Calculations on dry ice (CO₂) with LDA yield a relative energy vs. the P42/mnm polymorph of -7.89 meV atom⁻¹.

Calculations on CSe₂ (#205) with r2SCAN+rVV10 yield a relative energy vs. the P42/mnm polymorph of -17.41 meV atom⁻¹.

Calculations on wurtzite HgTe (#186) with LDA yield a relative energy vs. the P42/mnm polymorph of -45.47 meV atom⁻¹.